LaInGaSn in Pmmm
functional: PET-OMAD-S (machine-learned potential)
remark: without LO-TO splitting
highest-frequency Γ mode without LO–TO splitting: 150 cm^-1

Al3As2P in P3m1, #156
functional: SevenNet-l3i5 (machine-learned potential)
remark: without LO-TO splitting
highest-frequency Γ mode without LO–TO splitting: 406 cm^-1

Ti3NbPd8 in C2/m
functional: PBEsol
remark: without LO-TO splitting
highest-frequency Γ mode without LO–TO splitting: 277 cm^-1

MgHg4SeTe4 in Imm2
functional: PET-OMat-S (machine-learned potential)
remark: without LO-TO splitting
highest-frequency Γ mode without LO–TO splitting: 253 cm^-1

Ga4NAs2Sb in I-42m, at 0.5 GPa
functional: HSE06
remark: without LO-TO splitting
highest-frequency Γ mode without LO–TO splitting: 541 cm^-1

S6Sn2Ti in C2/m, #12
functional: rev-vdW-DF2
remark: without LO-TO splitting
highest-frequency Γ mode without LO–TO splitting: 336 cm^-1

NaTaO2 in P63/mmc
functional: r²SCAN
remark: without LO-TO splitting
highest-frequency Γ mode without LO–TO splitting: 675 cm^-1

Mo3S3Se2Te in P3m1, #156, +1.6% strain applied along the [1-100] axis
functional: GFN1-xTB (tight binding)
remark: doubtful: it relaxed to a cell whose proportions differ from the given one's by over 8%; without LO-TO splitting
highest-frequency Γ mode without LO–TO splitting: 378 cm^-1